HSE06-D3(BJ)//r2SCAN+rVV10 run on bare InAs(110) surface, etch step *InBr2 + Br2(g) → *InBr2-Br + Br (on 1 As), where Br is shared with In (Br2 splitting its Br-Br bond; once the site has reacted with 2 Br2), in-plane supercell area: 1.57 nm2 (remark: not checked against measurements; a higher saddle may lie on the way; a lower path may exist; the saddle covers only a later part of the step; the saddle covers only part of the step; the saddle may be that of another motion) finished: reverse barrier from an intermediate = 1.93 eV
r2SCAN meta-GGA run on amorphous phase of In-Ga-Zn-O with 2:1:3 cation stoichiometry, O atom (bonded to 2 In and 1 Zn; 2.75 Å from the defect) at interstitial H (charge -1; as H on metal; nearest metals In at 1.9 Å, In at 2.5 Å, In at 2.5 Å, Zn at 2.5 Å and Ga at 2.7 Å) (remark: not checked against measurements; a learned potential made the glass; usually not the lowest form at this charge; without the cell's charged background, about 0.2 eV higher per unit of positive charge; with the core hole its sign may differ) finished: ΔE_B(O 1s, initial state) with respect to the pristine-film O average = -0.57 eV, O 1s binding energy shift without final-state effects, relative to the same atom in the absence of the defect = -0.06 eV
TASK run on interstitial O atom in the vicinity of the a-ZrO2/a-SiO2 interface, z = 0.8 Å into a-ZrO2 (z = 0 at interface 1), nearest bonded atoms 2 O at q = +2 and 3 Zr at q = -2 (remark: one site in one model; a metastable level in HSE06; the defect moves or rebonds away from this site; not converged with the cell's size; its depth differs with its charge; the same calculation in HSE06 missed its lab check) finished: thermodynamic transition level ε(0/-1) relative to the valence band maximum of amorphous ZrO2 = 1.66 eV, thermodynamic transition level ε(-1/-2) relative to the valence band maximum of amorphous ZrO2 = 0.48 eV
r2SCAN ΔSCF on r2SCAN+rVV10 geometries run on bare TiN(100) surface, O atom (bonded to C; one of 2 alike) of intact adsorbed CoCp(CO)2, adsorbate coverage of 0.86 per nm² (remark: not checked against measurements; partly dissociated, with a bond stretched by over 18%) finished: initial-state part of the O 1s shift (relative to O bonded to C in gaseous CoCp(CO)2, after adding the adsorbate-free surface's work function) = -1.29 eV
HSE06 hybrid DFT run on quartz-type GeO2, interstitial cobalt (Co_i) diffusion, path: the lowest for long-range travel along one line, charge +2 (remark: not checked against measurements) finished: E_mig = 0.23 eV
r2SCAN+rVV10 run on AlN(10-10) with all outermost Al and N atoms singly capped by F and H respectively, etch step *Al + *NH + HF(g) + NH3(g) → *Al-F + *NH-H + NH3(g) (HF splitting its H-F bond over Al and NH, with NH3 as the proton's relay), lateral cell size: 0.93 nm² finished: vacuum-aligned HOMO level of the starting slab = -8.55 eV, slab LUMO energy vs. vacuum before the reaction step = -3.28 eV
binary-encounter-Bethe (BEB) theory on G0W0 levels//ωB97X-D3(BJ) run on gaseous MnI(CO)5, name: pentacarbonyliodomanganese (remark: not checked against measurements) finished: Maxwellian electron-impact ionization rate coefficient at T_e = 2 eV = 9.3e-16 m³/s, Maxwellian electron-impact ionization rate coefficient at T_e = 3 eV = 5.9e-15 m³/s, Maxwellian electron-impact ionization rate coefficient at T_e = 5 eV = 3.2e-14 m³/s, Maxwellian electron-impact ionization rate coefficient at T_e = 10 eV = 1.6e-13 m³/s
r2SCAN+rVV10 run on H-covered Si(110) surface, apart from the reacting sites, reaction SiH2Cl2(g) → SiH2Cl* + Cl* (dissociative adsorption) at two top atoms that face each other across a trough (bare Si and bare Si), 1.25 nm² simulation cell (remark: not checked against measurements) finished: adsorption energy of the reactant before it reacts (negative values mean binding) = -0.30 eV, energy of reaction, from isolated reactants to product = -2.32 eV
r2SCAN meta-GGA run on GaN with 4.17% of anion sites occupied by P, in the layered hexagonal form held flat, σ = 0, Ga48P2N46 supercell (remark: not checked against measurements) finished: total energy relative to the wurtzite structure = 513.6 meV per formula unit
RPA on r2SCAN's orbitals run on interstitial Ag in Si-rich a-SiN:H (13 at.% H), charge: +1, configurational average over supercells (remark: not checked against measurements; the glass is a bond-switching model; a lower path may be missing; from 1 of 2 cells) finished: correction to the r2SCAN barrier for migrating 10 Å from the lowest-energy site = -0.02 eV
GGA-PBEsol run on transgranular (lattice) diffusion of Pd in fcc Rh (remark: the same calculation in r2SCAN missed its lab check) finished: energy difference between substitutional Pd and the most stable state of Pd there = 0.00 eV, E(Pd_Rh + V_Rh pair) − E(most stable Pd state there) = 1.94 eV
RPBE//r2SCAN+rVV10 run on fluorinated alpha-Al2O3(0001), 10.2 F/nm², reaction Al(CH3COO)3* → Al vacancy + Al(CH3COO)3(g) at a top Al atom (originally bonded to 3 F and 3 O), restructured surface, 1.37 nm² supercell (remark: not checked against measurements; the surface has many rebuilt forms, and lower ones may exist) finished: etch product desorption energy = 2.94 eV
RPBE//rev-vdW-DF2 run on reaction SiH2Cl2* → SiHCl2* + H* on Si-terminated IrSi(011) (axes b < a < c) precovered with 4.4 PF3 per nm², periodic surface cell of 1.57 square nanometres (remark: not checked against measurements) finished: reaction energy at infinite separation of the adsorbed species = 0.95 eV
GGA-PBEsol run on Zn_5 cluster adsorbed on Ir(111), unreacted on the surface (remark: the same calculation in r2SCAN+rVV10 missed its lab check) finished: flat-lying to heaped or upright conversion energy = 0.59 eV
HSE06 on r2SCAN geometries run on ZnO (P63mc) with Ce on 2.78% of the Zn sites (1.2×10²¹ cm⁻³), periodic array of neutral dopants, at the undoped r2SCAN lattice, site symmetry m, no spin-orbit coupling (remark: this method missed its lab check; another form is close in energy, and other methods may prefer it) finished: theoretical energy gap change of the dopant-free host with an equal number of excess electrons in a homogeneous neutralizing background = -0.136 eV, optical gap widening in a charged cell of the undoped host with as many extra electrons and a uniform positive background = 1.223 eV, optical effective mass for the same electron doping modelled by a uniform neutralising background instead of dopants = 0.437 mₑ, bare plasma frequency ω_p of the dopant-free host with equally many electrons in jellium = 1.93 eV
ωB97M-V//r2SCAN+rVV10 run on InF3(01-12) facet, ligand transfer F* + AlCl(CH3)2 → Cl* + AlF(CH3)2, which hands Cl to a top In atom (originally bonded to 6 F; already with 1 Cl in place of as many F), in-plane supercell area: 1.17 nm2 (remark: not checked against measurements; other bonds change too) finished: ΔE_r from the lowest-energy bound state found to the separated products = 2.38 eV
RPBE on r2SCAN geometries run on Ni3Si in No. 221, vacancy-mediated cobalt diffusion, occupying the Ni lattice site, associated with a missing Ni atom finished: m_Co at the TS = 0.85 Bohr magnetons
GGA-PBEsol run on Pt solute at the Σ17 (530)[001] symmetrical tilt GB in bcc Mo, solute concentration at the boundary of 1 atom/0.87 nm² (remark: only its sign in r2SCAN was checked against measurements) finished: change in Griffith work of interfacial separation per solute atom (Rice-Wang, negative if embrittling), solute at the energetically preferred site on either fracture surface = -0.41 eV
DD-PBE0 on HSE06 geometries run on quartz (SiO2) in No. 154, S_O–Mg_Si pair, charge +1, spin 1/2, about C1 symmetry, nucleus: O with 2 Si at 1.62 Å, 2.95 Å from the atom with the most spin (remark: this charge is never the stable one) finished: ¹⁷O A_iso = -9.65 MHz, ¹⁷O anisotropic hfi parameter (A∥ − a)/2 = -2.56 MHz, ¹⁷O quadrupole coupling constant = -5.58 MHz, ∫(ρ↑ − ρ↓) dV over the atom's Voronoi cell = 0.019 electrons
HSE06 on r2SCAN+rVV10 geometries run on monoclinic (P21/c) Hf0.5Zr0.5O2 with La on 3.12% of the cation sites and H on 1.56% of the anion sites, stress-free, one quasi-random Zr16Hf15LaO63H cell (remark: not checked against measurements) finished: energy difference from the polar Pca2_1 phase, E − E(Pca2_1) = -51.2 meV per formula unit
transition-state theory with Eckart tunneling on CCSD(T)//ωB97X-D3(BJ) run on protonolysis reaction In(CH3)3 + HN(CH3)2 → In(N(CH3)2)(CH3)2 + CH4 in the gas phase (remark: the same calculation in ωB97M-V missed its lab check on rates; its basis overbinds saddles with such heavy atoms, so the barrier is probably too low) finished: log10 rate constant (cm3 molecule-1 s-1, 100 °C, high-P limit) = -21.9, log10 rate constant (cm3 molecule-1 s-1, 200 °C, high-P limit) = -20.6, log10 rate constant (cm3 molecule-1 s-1, 300 °C, high-P limit) = -19.6, log10 rate constant (cm3 molecule-1 s-1, 400 °C, high-P limit) = -18.9
r2SCAN meta-GGA run on near-interfacial C-on-O defect (H added) in Al2O3 (amorphous) on In2O3(001) (bixbyite), depth in a-Al2O3 = 0.4 Å, relative to interface 1 (remark: one site in one model; the passivant doesn't stay bonded at the defect; a nearby site is lower; a lower state of another sort isn't counted; includes a wider rearrangement of the stack; an unsure charge correction; its depth differs with its charge; the same calculation in HSE06 missed its lab check) finished: ε(+7/+5) relative to the valence band maximum of bixbyite In2O3 = 0.60 eV
PBEsol ΔSCF on r2SCAN+rVV10 geometries run on clean rutile-TiO2(110) slab, surface Ti atom (bonded to 5 O, and to N of the adsorbate; 0.9 Å below the adsorbate-free surface's top heavy atom) beside reacted Hf(NMe2)4 (split into C6H18HfN3 (on O and Ti) and C2H6N (on Ti)), adsorbate coverage of 0.87 per nm² (remark: its lab check passed, but had no case like this; its calibration, in a metal, may not carry over; other products may be lower; less sure, as electrons probably drifted into a level that the hole pulls down; less sure for a transition metal in a compound) finished: binding energy E_b of the titanium 2p3/2 level with respect to the vacuum level of the surface without adsorbates (calibrated to one measured line) = 463.03 eV
r2SCAN ΔSCF on r2SCAN+rVV10 geometries run on bare GaN(10-10) surface, N atom (in C4H13N2Si; bonded to 2 C and Si, and to Ga of the surface) of reacted SiH(NMe2)3 (split into C4H13N2Si (on Ga and N) and C2H6N (on Ga)), adsorbate coverage of 1.01 per nm² (remark: not checked against measurements; other products may be lower) finished: N 1s binding energy shift with respect to N bound to 2 C and one Si in gaseous tris(dimethylamino)silane = 0.84 eV, N 1s XPS binding energy shift due to initial-state effects, relative to N attached to 2 C and Si in 3DMAS vapor = 2.54 eV, screening part of the nitrogen 1s chemical shift, ref. N bound to 2 C and Si in gaseous 3DMAS = -1.70 eV
RPBE//r2SCAN+rVV10 run on initially bare Ru(0001), after adsorbing 1.3 I per nm², 0.76 nm² cell (remark: r2SCAN+rVV10 missed its lab check on level shifts) finished: φ = 4.44 eV, ΔΦ relative to the unmodified surface = -0.36 eV
HSE06 hybrid DFT run on YAG (Al5Y3O12) in No. 230, Fe_Y finished: nearest-neighbour distance d_NN of Fe (neighbour: O), charge +2 = 1.95 Å, displacement of Fe from the lattice site in charge state +2 = 0.63 Å, nearest-neighbour distance d_NN of Fe (neighbour: O), charge +1 = 1.96 Å, displacement of Fe from the lattice site in charge state +1 = 0.61 Å, nearest-neighbour distance d_NN of Fe (neighbour: O), charge 0 = 2.10 Å, displacement of Fe from the lattice site in charge state 0 = 0.40 Å
HSE06 hybrid DFT run on β-Ga2O3, Sn_Ga–Be_Ga pair, charge +1, spin 1/2, on the Ga site with 4 O at a mean 1.84 Å and the Ga site with 6 O at a mean 2.00 Å, about Cs symmetry, nucleus: Ga with 6 O at 1.92 to 2.10 Å, 2.1 Å from the atom with the most spin, mean of 2 alike finished: ⁶⁹Ga quadrupole coupling constant = 20.7 MHz, quadrupolar asymmetry parameter η_Q = 0.13, ∫(ρ↑ − ρ↓) dV over the atom's Voronoi cell = -0.006 electrons, PAW-sphere s spin population of the atom = -0.003 electrons, l = 1 component of the spin population in the atom's PAW sphere = -0.006 electrons, d-projected spin magnetization within the atom's PAW sphere = -0.001 electrons
harmonic transition-state theory on RPBE//rev-vdW-DF2 run on iodine transfer to the surface (SiH2I2* → SiH2I* + I*) on tetragonal WSi2(112) with Si termination and an initial Si adatom density of 14.5 nm⁻², periodic surface cell of 1.24 square nanometres (remark: an adsorbed state may be short-lived; the barrier may be far too high, as the path may not begin at the reactant's lowest pose; the search may have missed a lower arrangement of the layer) finished: log10 of the backward rate constant in site⁻¹ s⁻¹ at 300 °C and unit coverages = 0.3
r2SCAN with HSE06 band edges run on t-ZrO2, Hf_Zr (remark: a further charge may be stable) finished: sole stable charge state = 0.00 e
r2SCAN meta-GGA run on a Ge vacancy near the interface of HfO2/SiO2 on Si0.75Ge0.25(001) strained to Si, 1.7 Å into the Si0.75Ge0.25 from interface 4, the lower (001) face of Si0.75Ge0.25 against SiO2, at a site bonded to 4 Si (remark: one site in one model; one charge is only metastable; includes a wider rearrangement of the stack; the defect moves or rebonds away from this site; the same calculation in HSE06 missed its lab check) finished: Fermi level position above the Si0.75Ge0.25 VBM where the stable charge state changes between 0 and -1 = 0.95 eV
HSE06 hybrid DFT run on substitutional nitrogen (N_O) with additional hydrogen near the a-Al2O3/a-InGa3Zn2O8 heterointerface, depth in a-InGa3Zn2O8 = 0.2 Å, relative to interface 1 (remark: one site in one model; a metastable level; the passivant doesn't stay bonded at the defect; includes a wider rearrangement of the stack; an unsure charge correction; its depth differs with its charge; this method missed its lab check) finished: thermodynamic transition level ε(+6/+5) relative to the valence band maximum of amorphous InGa3Zn2O8 = 1.85 eV
optB88-vdW on rev-vdW-DF2 geometries run on bare SnO2(110) in the rutile structure, ordered monolayer of the carboxylic acid C19H38O2 (R-COOH → RCOO* + H*, R = octadecyl, H* on a surface anion) (remark: not checked against measurements; sensitive to the slab's thickness; a small difference, which magnifies errors) finished: grafting energy per additional molecule between grafting densities of 2.33 and 3.11 nm⁻² (negative = favourable) = -4.2 eV